Calculations on LuTaO4 (Cmc21) with MACE-MPA-0+D3(BJ) (machine-learned potential) yield a G_VRH of 68.62 GPa, an E_VRH of 175.6 GPa, a Poisson's ratio (Voigt–Reuss–Hill average) of 0.280, a speed of sound (longitudinal, polycrystalline) of 5.031 km s⁻¹, a speed of sound (shear waves, polycrystal) of 2.782 km s⁻¹ and a Debye temperature from elastic constants of 391.4 K.

Calculations on Ta₂GeP (Pc) with MACE-MPA-0 (machine-learned potential) yield a G_VRH of 92.38 GPa, an E_VRH of 235.9 GPa, a maximum zone-centre phonon frequency ω_max of the modelled cell of 293.8 cm⁻¹, a Poisson's ratio (Voigt–Reuss–Hill average) of 0.277, a speed of sound (longitudinal, polycrystalline) of 5.073 km s⁻¹ and a speed of sound (shear waves, polycrystal) of 2.819 km s⁻¹.

Calculations on SrRuCoAs₂ (strontium ruthenium cobalt arsenide) (I4̄m2) with MACE-MPA-0 (machine-learned potential) yield a G_VRH of 33.44 GPa, an E_VRH of 87.80 GPa, a C11 of 149.9 GPa, a C12 of 56.29 GPa, a C13 of 59.62 GPa and a C33 of 82.98 GPa.

Calculations on KNaS (potassium sodium sulfide) (P6₃/mmc) with MACE-MPA-0 (machine-learned potential) yield a G_VRH of 15.53 GPa, an E_VRH of 38.11 GPa, a C11 of 56.46 GPa, a C12 of 21.75 GPa, a C13 of 13.14 GPa and a C33 of 23.74 GPa.

With SevenNet-l3i5+D3(BJ) (machine-learned potential), we obtain for HgIn₄As₄Se (R3m) a G_VRH of 18.35 GPa, an E_VRH of 49.29 GPa, a C11 of 78.65 GPa, a C12 of 39.44 GPa, a C13 of 36.87 GPa and a C33 of 86.85 GPa.

Calculations on CsLiSO₄ (lithium cesium sulfate) (F4̄3m) with PBEsol yield a G_VRH of 19.30 GPa, an E_VRH of 50.02 GPa, a C11 of 58.95 GPa, a C12 of 31.86 GPa and a C44 of 24.46 GPa.

Calculations on InAl2P2As (P3m1) with GFN1-xTB (tight binding) yield a G_VRH of 25.74 GPa, an E_VRH of 68.39 GPa, a C11 of 107.0 GPa, a C12 of 50.62 GPa, a C13 of 41.32 GPa and a C33 of 118.0 GPa.

Calculations on Mg3Rh2Cu (P4/mmm) with PET-OMAD-S (machine-learned potential) yield a G_VRH of 53.44 GPa, an E_VRH of 136.4 GPa, a C11 of 145.7 GPa, a C12 of 84.95 GPa, a C13 of 74.24 GPa and a C33 of 155.7 GPa.

Calculations on CsYCdBr₆ (cesium yttrium cadmium bromide) (P312) with LDA yield a G_VRH of 3.48 GPa, an E_VRH of 9.45 GPa, a C11 of 29.52 GPa, a C12 of 16.96 GPa and a C13 of 14.07 GPa.

With SevenNet-0 (machine-learned potential), we obtain for LiSnBi intermetallic (R3̄m) a G_VRH of 8.56 GPa, an E_VRH of 23.56 GPa, a C11 of 43.32 GPa, a C12 of 26.56 GPa, a C13 of 26.42 GPa and a C33 of 39.53 GPa.

With PET-OMAD-S (machine-learned potential), we obtain for SrCd3S4 (P4/mmm) a G_VRH of 32.17 GPa, an E_VRH of 82.75 GPa, a C11 of 99.89 GPa, a C12 of 48.09 GPa, a C13 of 38.47 GPa and a C33 of 132.3 GPa.

With SevenNet-l3i5 (machine-learned potential), we obtain for Gd2La2O3N (Pm) a G_VRH of 54.62 GPa, an E_VRH of 145.8 GPa, a maximum zone-centre phonon frequency ω_max of the modelled cell of 386.3 cm⁻¹, a Poisson's ratio (Voigt–Reuss–Hill average) of 0.334, a speed of sound (longitudinal, polycrystalline) of 5.107 km s⁻¹ and a speed of sound (shear waves, polycrystal) of 2.548 km s⁻¹.

With rVV10, we obtain for In₂Ga₂TeSe₂S (Cm) a G_VRH of 14.61 GPa, an E_VRH of 37.13 GPa, a maximum zone-centre phonon frequency ω_max of the modelled cell of 261.9 cm⁻¹, an alloy formation enthalpy from the Cm parent compounds In₄TeSe₂S and Ga₄TeSe₂S of 12.17 meV/atom and a Poisson's ratio (Voigt–Reuss–Hill average) of 0.271.

With PET-OMAD-S (machine-learned potential), we obtain for OsSbS (P2₁/c) a G_VRH of 100.5 GPa, an E_VRH of 246.5 GPa, a Poisson's ratio (Voigt–Reuss–Hill average) of 0.226, a speed of sound (longitudinal, polycrystalline) of 5.229 km s⁻¹, a speed of sound (shear waves, polycrystal) of 3.110 km s⁻¹ and a Debye temperature from elastic constants of 388.9 K.

With MACE-MPA-0 (machine-learned potential), we obtain for IrCu₂Ga intermetallic (P4/mmm) a G_VRH of 57.44 GPa, an E_VRH of 156.1 GPa, a C11 of 230.2 GPa, a C12 of 194.4 GPa, a C13 of 144.0 GPa and a C33 of 240.1 GPa.

With SevenNet-l3i5 (machine-learned potential), we obtain for InSeO₃F (P2₁/m) (remark: doubtful: the cell is unstable against strain in DFT) a G_VRH of 20.25 GPa, an E_VRH of 55.37 GPa, a Poisson's ratio (Voigt–Reuss–Hill average) of 0.367, a speed of sound (longitudinal, polycrystalline) of 4.595 km s⁻¹, a speed of sound (shear waves, polycrystal) of 2.104 km s⁻¹ and a Debye temperature from elastic constants of 281.4 K.

With SevenNet-l3i5 (machine-learned potential), we obtain for BaPbCdO2Br2 (Cm) a G_VRH of 12.82 GPa, an E_VRH of 33.33 GPa, a Poisson's ratio (Voigt–Reuss–Hill average) of 0.300, a speed of sound (longitudinal, polycrystalline) of 2.760 km s⁻¹, a speed of sound (shear waves, polycrystal) of 1.474 km s⁻¹ and a Debye temperature from elastic constants of 165.3 K.

Calculations on CaScCu₂Si₂ (calcium scandium copper silicide) (P3̄m1) with SevenNet-0 (machine-learned potential) yield a G_VRH of 33.73 GPa, an E_VRH of 87.97 GPa, a C11 of 156.1 GPa, a C12 of 64.73 GPa, a C13 of 48.52 GPa and a C33 of 81.29 GPa.

With r²SCAN, we obtain for Lu₆In₂O (lutetium indium oxide) (Fm3̄m) (remark: doubtful: the result may have an error that comes from the set-up or the analysis) a G_VRH of 42.57 GPa, an E_VRH of 107.5 GPa, a C11 of 117.5 GPa, a C12 of 54.14 GPa and a C44 of 51.86 GPa.

With PET-OMat-S (machine-learned potential), we obtain for KGeSb (R3m) a G_VRH of 15.29 GPa, an E_VRH of 37.96 GPa, a C11 of 51.39 GPa, a C12 of 14.24 GPa, a C13 of 12.41 GPa and a C33 of 40.70 GPa.

With PET-OMAD-S (machine-learned potential), we obtain for CdHg₄SSe₄ (Imm2) a G_VRH of 13.61 GPa, an E_VRH of 37.53 GPa, a Poisson's ratio (Voigt–Reuss–Hill average) of 0.379, a speed of sound (longitudinal, polycrystalline) of 3.050 km s⁻¹, a speed of sound (shear waves, polycrystal) of 1.347 km s⁻¹ and a Debye temperature from elastic constants of 149.2 K.

Calculations on Y2Ga3N5 (Imm2) with PBEsol yield a G_VRH of 74.16 GPa, an E_VRH of 190.2 GPa, a Poisson's ratio (Voigt–Reuss–Hill average) of 0.282, a speed of sound (longitudinal, polycrystalline) of 6.373 km s⁻¹ and a speed of sound (shear waves, polycrystal) of 3.511 km s⁻¹.

With PET-OMat-S (machine-learned potential), we obtain for BaSr₂S₃ (barium strontium sulfide) (Immm) a G_VRH of 15.96 GPa, an E_VRH of 42.03 GPa, a Poisson's ratio (Voigt–Reuss–Hill average) of 0.317, a speed of sound (longitudinal, polycrystalline) of 4.066 km s⁻¹, a speed of sound (shear waves, polycrystal) of 2.107 km s⁻¹ and a Debye temperature from elastic constants of 222.4 K.

With PBEsol, we obtain for RbK₂LaCl₆ (rubidium potassium lanthanum chloride) (R3) a G_VRH of 4.80 GPa, an E_VRH of 13.00 GPa, a C11 of 23.87 GPa, a C12 of 15.21 GPa and a C13 of 11.13 GPa.